According to PBEsol ΔSCF on r²SCAN+rVV10 geometries, a surface Co atom (bonded to 9 Co, and to Cl of the adsorbate; 0.1 Å above the adsorbate-free surface's top heavy atom; one of 9 alike) beside reacted PCl3 (split into P (on Co) and 3 × Cl (on Co)) on bare Co(0001) surface (coverage 1.19 × 10¹⁴ cm⁻²) (remark: its lab check passed, but had no case like this; its calibration, in a metal, may not carry over; other products may be lower; about the mean of a spin-split line) has a Co 2p3/2 core-level binding energy (CLBE, Fermi-level reference, aligned to one measured peak) of 778.15 eV.
At the PBEsol ΔSCF on r²SCAN+rVV10 geometries level, a Co atom (bonded to 4 C and Co, and to 2 Ru of the surface; one of 2 alike) of intact adsorbed dicobalt hexacarbonyl tert-butylacetylene on bare Ru(0001) surface (coverage 0.63 × 10¹⁴ cm⁻²) (remark: its lab check passed, but had no case like this; partly dissociated, with a bond stretched by over 18%; its calibration, in a metal, may not carry over; less sure for a transition metal in a compound) shows a Co 2p3/2 core-level binding energy (CLBE, Fermi-level reference, aligned to one measured peak) of 779.25 eV.
At the r²SCAN ΔSCF on r²SCAN+rVV10 geometries level, a surface Co atom (bonded to 7 Si, and to Cl of the adsorbate; 0.5 Å below the adsorbate-free surface's top heavy atom) beside reacted GaCl3 (split into Cl2Ga (on Co and Si) and Cl (on Co and Si)) on bare CoSi2(111), ending in a Si-Co-Si trilayer (coverage 0.91 per nm²) (remark: its lab check passed, but had no case like this; its calibration, in a metal, may not carry over; other products may be lower) shows a Co 2p3/2 core-level binding energy (CLBE, Fermi-level reference, aligned to one measured peak) of 778.32 eV.
According to PBEsol ΔSCF on r²SCAN+rVV10 geometries, a Co atom (in C5H5Co; bonded to 5 C, and to 4 W of the surface) of the adsorbed product of the step Co(C5H5)(CO)* → Co(C5H5)* + CO* (earlier: CoCp(CO)2 dissociates at its bond to CO) on bare W(110) (coverage 0.88 per nm²) (remark: its lab check passed, but had no case like this; its calibration, in a metal, may not carry over; the product may have lower forms; less sure for a transition metal in a compound) has a Co 2p3/2 core-level binding energy (CLBE, Fermi-level reference, aligned to one measured peak) of 778.78 eV.
According to HSE06 ΔSCF on r²SCAN+rVV10 geometries, a Co atom (in C7H5CoO2; bonded to 7 C) of reacted CoCp(CO)2 (turned into C7H7CoNO2 (with NH2 from the slab, on Hf)) on aminated m-HfO2(001) (3.8 μ-NH2 nm⁻², 3.8 μ-OH nm⁻²) (coverage 0.95 × 10¹⁴ cm⁻²) (remark: its lab check passed, but had no case like this; the surface is metastable, as it has a lower form; its calibration, in a metal, may not carry over; other products may be lower; less sure for a transition metal in a compound) has a binding energy E_b of the cobalt 2p3/2 level with respect to the vacuum level of the surface without adsorbates (calibrated to one measured line) of 784.17 eV.